Compound	Space group	System	Theory	Lattice parameter a [Å]	Lattice constant b [Å]	c-axis length [Å]	Density [g/cm^3]	Mean distance to the closest neighbouring atom [Å]	min. Sn–1NN distance [Å]
triclinic Cu2ZnSnS3Se	P1	-1% strain applied along the [010] axis	DFT (r2SCAN)	5.501	5.430	6.719	4.913	2.333	2.445